Simulation summary

Crystal  Symmetry  Case  Functional  Result
MoNiPt14  P4/mmm, tetragonal  -  DFT-r2SCAN  computed band gap 0.00 eV
VMnRuRh  F-43m  -  DFT-r2SCAN  cell volume per atom 13.6 Å3/atom
Sr2Pd6P  C2/m  -  DFT-r2SCAN  modulus of elasticity in shear 29.2 GPa; E 80.0 GPa; Poisson's coefficient ν 0.37; ρ_calc 8.42 g/cm3; bulk modulus B 103 GPa; universal anisotropy 0.63
PdAg2Au  I4/mmm, tetragonal  -  DFT-r2SCAN  minimum Ag–Au interatomic distance 2.86 Å; minimum Pd–Ag interatomic distance 2.86 Å
Ti2VRh  P4/mmm, tetragonal  -  DFT-r2SCAN  plasma energy ħω_p 3.10 eV; root mean square (RMS) electron velocity on the Fermi surface 2.77 ×10⁵ m/s; ρ_0λ product 15.5 ×10⁻¹⁶ Ω m²; ħω_p,min 2.96 eV; largest principal plasma frequency 3.17 eV; electrical resistivity times electron mean free path (ρ·λ) for transport along the best axis 15.0 ×10⁻¹⁶ Ω m²
C7NBrF4  Pna2_1, orthorhombic  -  r²SCAN+rVV10  E(VB) − E(VB−1) 0.00 eV
HfZr2Ir  I-42m  193Ir Mössbauer spectrum  DFT-r2SCAN  isomer shift at Ir nuclei with respect to a metallic Ir absorber 2.57 mm/s
TbRu3B2  P6/mmm, hexagonal  -  DFT-r2SCAN  ρλ product along the least favorable axis 12.8 ×10⁻¹⁶ Ω m²
AgTe  C2/m, monoclinic  -  r²SCAN+rVV10  heat of formation -0.03 eV/atom
Ni5V(PO4)6  R3, rhombohedral  -  DFT-HSE06  largest unsigned sphere-projected magnetic moment among nickel sites 1.85 μB; largest unsigned sphere-projected magnetic moment among oxygen sites 0.33 μB
Rb2Mo(O2)4  P2_1/c, monoclinic  -  DFT-r2SCAN  m_e* 29.00 m0
Mg2RhAl4Ge2  I4/mmm, tetragonal  -  DFT-r2SCAN  imaginary part of the interband dielectric function at 3 eV 28; imaginary part of the interband dielectric function at 5 eV 8.3
Zr2Ni6Al  P-3m1  -  DFT-r2SCAN  CIELAB lightness 82; color coordinate a* -1; CIE b* 4; chroma in the CIE L*a*b* colour space 4
V2W4Mo3  P-3m1, trigonal  -  DFT-r2SCAN  unscreened free-electron (Drude) plasma energy 6.60 eV; minimum unscreened ħω_p over polarizations 6.39 eV; lowest-energy plasmon 15.72 eV; LSPR quality factor −ε′/ε″ (λ = 633 nm) 0.05; solar absorptance α_s (opaque) 36 %; fraction of daylight transmitted by a 10-nm-thick film 17 %
FrLiMnSe2  I-4m2  -  DFT-HSE06  computed smallest direct band-gap energy E_g,dir 3.33 eV; computed band gap including spin-orbit coupling 3.10 eV
YGa5Al  P4/mmm, tetragonal  -  DFT-r2SCAN  electric field gradient V_zz at Y 1.32 ×10²¹ V/m²; EFG asymmetry parameter η at the Y site 0.00; electric field gradient V_zz at Al -0.81 ×10²¹ V/m²; EFG asymmetry parameter η at the Al site 0.00; Al quadrupolar coupling constant C_Q (absolute value) 2.88 MHz; highest-frequency Al NQR line 0.863 MHz
RbLiIrCl6  P312, trigonal  -  r²SCAN+rVV10  cell volume per atom 27.5 Å3/atom
MnRh6SiAs3  P-6m2, hexagonal  -  DFT-r2SCAN  minimum Rh–As interatomic distance 2.40 Å; minimum Rh–Si interatomic distance 2.47 Å; minimum Mn–As interatomic distance 2.94 Å
V2CSb  P6_3/mmc, hexagonal  -  DFT-r2SCAN  DOS at E_F 0.43 per eV per atom
CaZn2Ga3  Immm, orthorhombic  -  DFT-r2SCAN  mean atoms-in-molecules (AIM) basin volume for Ca 13.6 Å3; mean atoms-in-molecules (AIM) basin volume for Zn 18.0 Å3; mean atoms-in-molecules (AIM) basin volume for Ga 20.8 Å3
La3Zr  I4/mmm  -  DFT-r2SCAN  electric field gradient V_zz at Zr -4.16 ×10²¹ V/m²; EFG asymmetry parameter η at the Zr site 0.00; Zr quadrupolar coupling constant C_Q (absolute value) 17.7 MHz; highest-frequency Zr NQR line 5.32 MHz
MgPdAs  F-43m, cubic  -  DFT-r2SCAN  unscreened free-electron (Drude) plasma energy 5.93 eV; lowest-energy plasmon 2.17 eV; width of the transparent region above the plasmon frequency 0.00 eV; LSPR quality factor −ε′/ε″ (λ = 633 nm) 1.5; solar absorptance α_s (opaque) 40 %; fraction of daylight transmitted by a 10-nm-thick film 78 %
Y4GeS3  I4/mmm, tetragonal  -  DFT-r2SCAN  heat of formation -2.04 eV/atom
Hf4AlC2S  P-6m2, hexagonal  -  DFT-r2SCAN  imaginary part of the interband dielectric function at 3 eV 13; imaginary part of the interband dielectric function at 5 eV 8.9
KBeGaAs2  C2/m  -  r²SCAN shifted to the HSE06 gap  n_∞ 2.84; high-frequency dielectric constant 8.09; RI at 589 nm 3.17; zero-frequency electronic birefringence Δn(0) 0.255; optical birefringence at 589 nm 0.412; absorption threshold for vertical transitions at α = 1 μm⁻¹ 1.59 eV
ZrOs2  P63/mmc  -  DFT-r2SCAN  nearest-neighbour spacing d(Os–Os) 2.51 Å; minimum Zr–Os interatomic distance 3.04 Å
AuSn2Se  R-3m  -  r²SCAN+rVV10  heat of formation -0.24 eV/atom
HfWMn2  P4/mmm, tetragonal  -  DFT-r2SCAN  CIELAB lightness 81; color coordinate a* 0.00; CIE b* -2; chroma in the CIE L*a*b* colour space 2
Na3Ni2RuO6  C2/m, monoclinic  -  r²SCAN+U  electron effective mass along a 0.95 m0; m_e* along b 0.97 m0
Li2AlRhO4  C2/m, monoclinic  -  DFT-r2SCAN  E(VB) − E(VB−1) 0.46 eV
Magnéli phase V6O11  -  -  r²SCAN+U  V 3d orbital occupancy per atom 3.0; VBM-referenced center of mass of the occupied V 3d partial DOS -3.53 eV; O 2p orbital occupancy per atom 4.9; VBM-referenced center of mass of the occupied O 2p partial DOS -4.61 eV
Mg30CrVO32  P4/mmm, tetragonal  -  r²SCAN+U  computed band gap 1.42 eV